{"compound": "substrate-free HfO₂ film 5 cation layers thick, cut parallel to the (111) plane of the monoclinic P21/c crystal", "system": "surface peroxide formed by adding 1 O to each face of the 49 Å² cell", "method": "one-shot HSE06 on r2SCAN+rVV10 orbitals and geometries", "remark": "not checked against measurements; the k-mesh can miss a band edge", "ionisation energy (mean of both faces) [eV]": 7.59, "electron affinity (mean of both faces) [eV]": 2.40, "calculated band gap (counting any surface states) [eV]": 5.19}